DFT results

Crystal	Space group	Case	Functional	Remark	Phonon thermal conductivity normal to the c-axis at room temperature [W/(m K)]	κ_ph(300 K) along c [W/(m K)]
4H-SiC	P63mc	As on C's site, 4H polytype, hexagonal (h) C site, charge +1, no free-carrier scattering, 1e20 defects/cm³	r²SCAN + T-matrix and Boltzmann transport	this method missed its lab check on dopants that give free carriers; the defect's scattering is probably a little low	194	171